First-principles data

rhombohedral Zr5AlSiC3 in #160 by DFT (PBEsol) -> density of states within about 0.2 eV of the Fermi level 0.326 states/eV per atom
cubic Sc2MnFeO6 in #225 by PBE+U -> density of states within about 0.2 eV of the Fermi level 0.380 states/eV per atom, spin polarisation near the Fermi level -39.96 %, largest spin moment on one atom 3.945 μB
tetragonal MnFe in #123 by TPSS (remark: doubtful) -> density of states within about 0.2 eV of the Fermi level 1.500 states/eV per atom, mean Fermi velocity 3.244 10⁵ m/s
B2 LuMg in #221 by DFT (PBE) -> density of states within about 0.2 eV of the Fermi level 1.099 states/eV per atom, mean Fermi velocity 3.984 10⁵ m/s, shear modulus (Hill average) 25.61 GPa, Young's modulus (Hill average) 64.61 GPa, elastic constant C11 57.89 GPa, elastic constant C12 38.77 GPa
Cu2PbNP in P4/mmm, at 2 GPa by DFT (PBE) -> density of states within about 0.2 eV of the Fermi level 0.617 states/eV per atom
HfTiSi2 in P21/m, -0.8% biaxial strain in the (001) plane by DFT-LDA -> density of states within about 0.2 eV of the Fermi level 0.275 states/eV per atom
monoclinic niobium ditelluride by r2SCAN+D3(BJ) -> density of states within about 0.2 eV of the Fermi level 0.386 states/eV per atom
trigonal TiCl2 (titanium dichloride) in #164 by DFT-LDA -> density of states within about 0.2 eV of the Fermi level 0.676 states/eV per atom